Calculated properties

- a shorted capacitor of polar (Pca21) Hf0.5Zr0.5O2 (111) between Rh(111) electrodes, 6 cation planes thick, ordered alloy, fcc Rh strained to fit the film, abrupt single-domain model, polarization counted from cubic fluorite, with 1/2 F added for each outermost cation at its top interface, polarized toward the top interface, at the interface that the polarization points toward: r²SCAN+rVV10 (remark: not checked against measurements; the film became distorted at an interface; the film reconstructed here) surface density of contacts between the film's O and the electrode's Rh 6.6 per nm², shortest distance from a film oxygen atom to an electrode rhodium atom 2.08 angstrom, average contact length d$_{avg}$ from oxygen in the film to rhodium in the electrode 2.19 angstrom, surface density of contacts between the film's F and the electrode's Rh 4.4 per nm², shortest distance from a film fluorine atom to an electrode rhodium atom 2.08 angstrom, average contact length d$_{avg}$ from fluorine in the film to rhodium in the electrode 2.14 angstrom
- Ca-Ti co-doped wurtzite AlN with 16.7% Ca and 16.7% Ti on the cation sites, (0001) epitaxial film, biaxial strain of +2%, alloy modelled by one Al$_{32}$Ca$_{8}$Ti$_{8}$N$_{48}$ SQS, spatially uniform P reversal passing through hexagonal BN-like layers: r²SCAN+rVV10 average anion displacement relative to the cations 1.030 angstrom, path-averaged effective charge of an anion -3.13 e
- near-interface O vacancy in the nitrided SiO$_{2}$/4H-SiC system on the polar (0001) and (000-1) faces, 0.4 Å into the amorphous SiO2 from interface 1, the Si face, (0001), of 4H-SiC against nitrided SiO2, total charge 0, reaction: Si-Si + HCl → Si-Cl + H-Si: DFT-r2SCAN (remark: one path at one site in one model; may include a change elsewhere in the stack; not checked against measurements) activation energy of the forward reaction 0.73 eV, barrier height for the reverse reaction 1.79 eV, total-energy change from initial to final state -1.06 eV
- wurtzite Al$_{0.67}$Sc$_{0.33}$N (0001) film on a Mo(110) bottom contact and under an Al(111) top contact, electrodes shorted, 8 cation planes thick, ordered alloy with zigzag chains of the rarer cation, bcc Mo and fcc Al strained to fit the film, abrupt single-domain model, polarized away from the top interface: RPBE on r²SCAN+rVV10 geometries (remark: not checked against measurements; an electrode reconstructed) out-of-plane electric field in the film (negative when opposite to the polarization) 2.4 MV/cm
- gas-phase oxygen transfer NbHCp2 + N2O → NbH(O)Cp2 + N2: transition-state theory with Eckart tunneling on r²SCAN-D4//ωB97X-D3(BJ) (remark: the same calculation in ωB97M-V missed its lab check on rates; needs a change of spin, so may be far slower; a far lower saddle may exist; overstated, as the saddle lies below the reactants) log10 of the high-pressure-limit rate constant (cm³ molecule⁻¹ s⁻¹) for the singlet pathway at 100 °C -9.4, log10 of the high-pressure-limit rate constant (cm³ molecule⁻¹ s⁻¹) for the singlet pathway at 200 °C -9.4, log10 of the high-pressure-limit rate constant (cm³ molecule⁻¹ s⁻¹) for the singlet pathway at 300 °C -9.4, log10 of the high-pressure-limit rate constant (cm³ molecule⁻¹ s⁻¹) for the singlet pathway at 400 °C -9.4
- monoclinic HfO2 in P21/c, Al on Hf's site next to interstitial Cu, charge -2, atom: O with 1 Al at 1.87 Å, 1 Cu at 2.01 Å and 2 Hf at 2.13 to 2.16 Å, 1.9 Å from the defect: PBEsol ΔSCF on r²SCAN geometries (remark: such values missed their lab check) oxygen 1s core-electron binding energy minus its value at the same site in the defect-free lattice -0.52 eV, O 1s core-level binding energy shift relative to the average over O sites in the perfect crystal -0.76 eV
- amorphous oxide with a metal composition of In:Ga:Zn = 1:3:2, O atom (of a hydroxyl; neighbours Zn at 1.91 Å (which has 4 O), Zn at 2.01 Å (4 O), Zn at 2.09 Å (5 O); H at 0.993 Å; 0.99 Å from the defect) at interstitial H (charge +1; as a hydroxyl; nearest metals Ga at 2.3 Å, Zn at 2.4 Å, Zn at 2.4 Å, Ga at 2.7 Å and Zn at 2.7 Å), spectrum broadened by 1 eV, photon energies calibrated using the experimental ZnO peak: LAK with a full core hole on r²SCAN geometries (remark: such values missed their lab check; a learned potential made the glass) rising-edge energy at 0.25 Mb in the O K-edge absorption spectrum 533.99 eV, absorption-weighted mean photon energy ⟨E⟩ at the O K edge from 528 to 548 eV 540.06 eV, 1st peak energy in O K-XANES (of 2 peaks) 539.8 eV, O K-edge photoabsorption peak location (no. 2 of 2) 547.1 eV
- hydroxylated α-Al2O3(0001), with 15.3 bridging OH per nm², band of the C-C stretch of CH2 bonded to C and Ru (mixed with the umbrella of CH3 bonded to C; scissor of CH2 bonded to C and Ru; the higher in wavenumber of 2 such; one mode per cell) at the reacting site after the step Ru(dmbd)(CO)3 → Ru(dmbd)(CO)2* + CO (dmbd = 2,3-dimethylbutadiene), 1.4 nm² cell: r²SCAN+rVV10 (remark: such values missed their lab check in r2SCAN+rVV10; the product may have lower forms) harmonic frequency ω 1344 1/cm, harmonic vibrational frequency upon H-to-D isotopic substitution 1039 1/cm
- wz-CdS (P6_3mc) with 1.39% Cl substitution on the S sublattice, 2.8×10²⁰ cm⁻³, ordered doping with neutral centers, lattice parameters constrained to undoped r2SCAN+rVV10 values, excluding spin-orbit coupling: TASK on r²SCAN geometries (remark: not checked against measurements) shift of the lowest VBM sublevel (doped − undoped) -0.260 eV, spectral weight in the lowest-energy level arising from valence band edge splitting 8 %, shift of the second-lowest VBM sublevel (doped − undoped) 0.003 eV, spectral weight carried by the second-lowest component of the split valence band maximum 89 %
- β-ZrF$_{4}$(100) bearing one additional ZrF$_{4}$ unit, reaction Zr* + 4 F* + 3 SiI4(g) → ZrFI3(g) + 3 SiFI3(g) at the added Zr atom (originally bonded to 6 F), cell area 1.54 nm²: HSE06-D3(BJ)//r²SCAN+rVV10 (remark: r2SCAN+rVV10 missed its lab check on which materials etch) overall energy of reaction per atom etched 1.13 eV
- zincite (zinc oxide), $\mathrm{S_{O}}$-$\mathrm{S_{O}}$ complex, charge +1, spin 1/2, about Cs symmetry, nucleus: Zn with 2 O at 1.89 Å and 2 S at 2.27 Å, 2.27 Å from the atom with the most spin: r²SCAN on HSE06 geometries (remark: this charge is never the stable one; the isotropic part lacks core polarization) isotropic hyperfine coupling constant of ⁶⁷Zn -15.5 MHz, ⁶⁷Zn anisotropic hyperfine constant b (A∥ = a + 2b) 2.77 MHz
- one H2 molecule on free-standing monolayer 1H-WS2 with a vacancy of one W and three of its S neighbours (cut from the upper face): RPBE-D3(0) on r²SCAN+rVV10 geometries (remark: r2SCAN+rVV10 missed its lab check on the few such cases measured; the defect has reconstructed, with an atom moved to another site; one such state, which may not be the lowest) dissociative adsorption energy E$_{ads}$,diss, referenced to the gas-phase molecule -0.42 eV
- surface reaction AlCl3* → AlCl2* + Cl* over Al-terminated RuAl(100) with a preadsorbed Cl density of 5.6 per nm², 1.07 nm² of surface per periodic cell: harmonic transition-state theory on r²SCAN+rVV10//rev-vdW-DF2 (remark: the same calculation in rev-vdW-DF2 missed its lab check on clean surfaces' barriers; the saddle has no imaginary mode on a rigid slab; the search may have missed a lower arrangement of the layer; may be too fast, as any rise to the separated fragments isn't counted) log10 of the rate constant of the forward reaction in s⁻¹ at 200 °C 6.1, log10 of the rate constant of the forward reaction in s⁻¹ at 300 °C 7.3, log10 of the rate constant of the forward reaction in s⁻¹ at 400 °C 8.2
- N vacancy with added OH near the interface of Al2O3 on GaN(0001), in the GaN, 1.5 Å away from interface 1 with Al$_{2}$O$_{3}$, gallium face (0001): DFT-HSE06 (remark: one site in one model; the passivant doesn't stay bonded at the defect) net spin magnetic moment in charge state +2 0.00 μB
- decomposition of surface-bound SiH$_{2}$Cl$_{2}$ to surface-bound SiHCl$_{2}$ and H on Si-terminated IrSi(011) (b < a < c) bearing an Ir precoverage of 19.1 per nm², A = 1.57 nm²: optB88-vdW//rev-vdW-DF2 (remark: the same calculation in rev-vdW-DF2 missed its lab check on clean surfaces' barriers; an adsorbed state may be short-lived; the saddle is mainly another motion than the bond's breaking) reverse reaction barrier with respect to separately adsorbed products 2.10 eV
- InGaZnO4 (R3m) with Ti on 4% of the In sites (4.9×10²⁰ cm⁻³), crystal with Ga and Zn in separate layers, periodic array of neutral dopants, at the undoped r2SCAN lattice, no spin-orbit coupling: DFT-r2SCAN (remark: not checked against measurements) rigid-band Fermi level above the CBM of the pristine host at the same electron density 0.788 eV, DOS at the Fermi level in the rigid-band approximation (undoped host, same electron density) 1.1e+21 per eV per cm³
- interfacial V in Mo(110)/bcc Ta(110) matched in a coincidence cell, 1 solute per 0.63 nm², 9:8 surface unit cell match, twist angle 19.5°, Ta strain 1.1% and 1.1%: RPBE (remark: not checked against measurements; an idealized interface, with no sites tried inside the Ta; an atom of the conductor has entered the other material) solute segregation energy to the lowest-energy site from a substitutional site in bulk Mo (negative if bound) 0.05 eV
- otherwise H-passivated Si(001)-(2×1) surface, band of the Ge-Si stretch of SiH3 bonded to Ge (one mode per cell) at the reacting site after the step SiH3Cl(g) → SiH3* + Cl* (at neighbouring atoms of two dimers in one row (bare Ge and bare Ge)), simulation cell of 2.4 nm²: r²SCAN+rVV10 (remark: the product may have lower forms) d$_{avg}$ of the bonds involved in the stretching mode 2.377 angstrom, axial component of the bond's Cartesian interatomic force constant 8.5 eV/Å²
- reaction HF + Ga(OH)$_{2}$(NHGaF$_{2}$(H$_{2}$O))(H$_{2}$O) → Ga(OH)$_{2}$(NH$_{2}$)(H$_{2}$O) + GaF$_{3}$(H$_{2}$O) in water, undissociated solutes at 1 mol L⁻¹ in pure water, no explicit solvent molecules: r²SCAN-D4/SMD//B3LYP-D4 (remark: checked against only a few measurements; the continuum hydrates HF too weakly) Gibbs free energy of reaction at 25 °C -34.3 kJ mol⁻¹
- MgF$_{2}$(110), ligand transfer F* + AlCl(CH3)2 → Cl* + AlF(CH3)2, which hands Cl to a top Mg atom (originally bonded to 5 F), cell area 1.58 nm²: RPBE//r²SCAN+rVV10 (remark: not checked against measurements) energy of the deepest well located, relative to the separated reactants -0.86 eV
- PtSi in Pnma, free-standing 1.17 nm diameter [100] nanowire, 40 atoms per repeat, as Pt20Si20, 300 K, current along the wire, by projection on atomic spheres: DFT-r2SCAN (remark: partly reconstructed from the ideal cut) fraction of the ballistic conductance carried by undercoordinated atoms 58.0 %
- β-Si$_{3}$N$_{4}$ (0001) facet functionalized with NH$_{2}$ at 6.0/nm² and NH at 6.0/nm², N atom (in a molecule with no bond to the surface; bonded to 2 C and Hf; one of 4 alike) of intact adsorbed Hf(NEt2)4, areal coverage of 0.67 per square nanometer: HSE06 ΔSCF on r²SCAN+rVV10 geometries (remark: not checked against measurements) core-level shift of N 1s, referenced to N bonded to 2 C and Hf in isolated gas-phase Hf(NEt2)4 -0.71 eV
- cubic gallium aluminum phosphide GaAl$_{3}$P$_{4}$ in P-43m, no. 215, $\mathrm{Ir_{Ga}}$, alloy with ordered site occupancies: DD-RSH-CAM spectral width of the emission at T = 300 K (e⁻ capture, initial q = +1) 0.28 eV
- cubic aluminum arsenide in F-43m, no. 216, Al knock-on, 144-atom simulation box at 0 K, individual trajectory at recoil energy 10.9 eV, 4 bonded As neighbours, impulse along [0.27 -0.77 1] at 48° to the direction towards one of them, Al atom 3.9 Å forward along the recoil axis and 1.0 Å off it: r²SCAN molecular dynamics primary knock-on atom (PKA) kinetic energy E$_{k}$ at a simulation time of 405.04 fs 0.25 eV
- gas-phase dissociative electron attachment e⁻ + TeCl(NHtBu) → Te(NHtBu) + Cl⁻: ωB97M-V//ωB97X-D3(BJ) (remark: not checked against measurements) thermochemical threshold E$_{th}$(0 K) -0.83 eV
- 4H-silicon carbide, $\mathrm{Mg_{Si}}$-$\mathrm{Mg_{Si}}$ complex, 4H host, 0 charge state, spin-2 center at hexagonal and quasi-cubic Si sites, symmetry close to C1: DFT-HSE06 (remark: such values missed their lab check; a state with opposed spins is lower; the ground state is unsure; not corrected for spin contamination; values under 150 MHz may be the supercell's) ZFS parameter D (spin-spin only) 483 MHz, unsigned ZFS E value (electron spin dipolar term only) 13 MHz
- first TS of aqueous acid hydrolysis involving H$_{3}$O⁺ that cleaves the Si-N bond of the silicon nitride model cluster Si(OH)$_{3}$-NHSiH$_{3}$, 6 further explicit waters, etchant at 1 mol/L, associative path; at this point: Si-O forms: ωB97M-V/SMD//B3LYP-D4 bond order (Wiberg) of the Si–N linkage to the departing fragment 0.49, IAO partial charge of the central Si 1.88 e, intrinsic atomic orbital (IAO) charge of the departing nitrogen -0.95 e, Wiberg index for the partially formed Si-O bond 0.24
- Sn-for-Cu substitution at the Al-terminated θ-CuAl$_{2}$(001)‖TiN(001) coincidence interface, Γ = 1/0.72 atoms/nm², 1:4 interface supercell, twisted by 0°, TiN lattice strained 0.3% and 0.3%: RPBE (remark: the same calculation in r2SCAN missed its lab check; an idealized interface, with no sites tried inside the TiN) effect of solute on work of separation, per solute atom, Rice-Wang (positive = cohesion-enhancing, negative = embrittling), CuAl$_{2}$-side fracture surface carrying the solute -1.27 eV
- Ga-Zn-O in the amorphous phase (Ga:Zn at. ratio 1:1), O atom (bonded to 2 Ga and 2 Zn; 3.32 Å from the defect) at an O vacancy holding two H (charge +2; as one H on metal and a hydroxyl; the missing O was bonded to 2 Ga and 1 Zn; nearest metals Ga at 1.5 Å, Zn at 2.4 Å, Ga at 2.5 Å, Zn at 3.1 Å and Zn at 3.3 Å): DFT-r2SCAN (remark: not checked against measurements; a learned potential made the glass; without the cell's charged background, about 0.2 eV higher per unit of positive charge; with the core hole its sign may differ) initial-state oxygen 1s core-electron binding energy minus its mean value in the film without defects -0.56 eV, initial-state O 1s core-level binding energy shift relative to the same atom in the defect-free structure -0.36 eV
- O diffusion along the coincidence interface of Ir(111) with bcc Ta(110), 6:5 surface unit cells, twist angle 19.5°, in-plane strain in Ta of 0.8% and -1.3%: DFT-r2SCAN (remark: this method missed its lab check; an idealized interface; the defect probably lies lower away from the interface) diffusion barrier of interstitial O along [-101] 0.07 eV, diffusion barrier of interstitial O along [1-21] 3.63 eV
- gaseous TaHCl4, name: tetrachlorohydridotantalum: binary-encounter-Bethe (BEB) theory on G0W0 levels//ωB97X-D3(BJ) (remark: not checked against measurements) total electron-impact ionization cross section at 12 eV 0.151 Å², total electron-impact ionization cross section at 15 eV 2.27 Å², total electron-impact ionization cross section at 20 eV 7.04 Å², total electron-impact ionization cross section at 30 eV 13.0 Å², total electron-impact ionization cross section at 50 eV 17.5 Å², total electron-impact ionization cross section at 70 eV 18.2 Å²
- TaCl5 adsorbed on Al-terminated Al3Ta(110) precovered with 7.2 CH3 per nm², 1.4 nm² cell: r²SCAN+rVV10//rev-vdW-DF2 (remark: the layer has a lower arrangement that the search missed; a rough estimate, and no saddle; the path's top lies elsewhere) adlayer penetration energy, referenced to the gas-phase molecule 1.48 eV